DFT results

1. AuGa (1 1 0) surface (space group Pnma): DFT (PBEsol) surface formation energy 0.9 J m⁻²
2. Sr3ZnAs2O9 (10-10) surface (space group P-3m1): r2SCAN meta-GGA (remark: perhaps lowered by a distortion) surface formation energy 0.6 J m⁻²
3. Na2PtS2 (0 1 0) surface (space group Cmc2_1): r2SCAN+rVV10 surface formation energy 0.7 J m⁻²
4. Zn4MnSe4S (0 1 0) surface (space group Imm2): r2SCAN meta-GGA surface formation energy 0.4 J m⁻²
5. B10F12 (1 0 5) surface (space group I4_1/a): r2SCAN+rVV10 surface formation energy 0.2 J m⁻²
6. V5Mn4Os (0 0 1) surface (space group P4/mmm): r2SCAN meta-GGA surface formation energy 2.3 J m⁻²
7. Au2GeSeS2 (1 0 0) surface (space group Cmc2_1): r2SCAN+rVV10 surface formation energy 0.2 J m⁻²
8. Zn2Sn2AsP3 (2 0 -1) surface (space group C2): r2SCAN meta-GGA surface formation energy 0.8 J m⁻²